Formula  Symmetry  Case  Method  Result
VMoO5  P4/n  bands: r2scan  constrained RPA (on r2SCAN's bands without spin)  cRPA Hubbard U for the frontier d bands 1.7 eV; correlation strength U/W of the frontier d bands from constrained RPA 2.37; interionic electron-transfer cost normalised to the hopping-induced spread of the orbitals 2.35
Mn2Rb3F9  C2  bands: r2scan  constrained RPA (on r2SCAN's bands without spin)  cRPA Hubbard U for the frontier d bands 6.1 eV; on-site exchange interaction J of the frontier d bands in the constrained random-phase approximation 0.43 eV; correlation strength U/W of the frontier d bands from constrained RPA 2.61; interionic electron-transfer cost normalised to the hopping-induced spread of the orbitals 12.76
Li3CrF6  P-31c  -  constrained RPA (on PBEsol's bands without spin)  cRPA Hubbard U for the frontier d bands 6.8 eV; on-site exchange interaction J of the frontier d bands in the constrained random-phase approximation 0.52 eV; correlation strength U/W of the frontier d bands from constrained RPA 63.34; interionic electron-transfer cost normalised to the hopping-induced spread of the orbitals 77.74